Simulation summary

crystal; system; method; change in the cell's outward dipole (after the step, with any gaseous product gone, from the surface before the step) [e Å]
α-cristobalite SiO2(101) with 4.9 single silanols per nm²; "reaction O-AlCl(OH)* + H2O → O-Al(OH)2* + HCl (co-reactant's ligand exchange; following O-H* + AlCl3 → O-AlCl2* + HCl and then O-AlCl2* + H2O → O-AlCl(OH)* + HCl; the grafted Al is bonded to one O and one OH of the surface), 1.63 nm² cell"; r²SCAN+rVV10; 0.30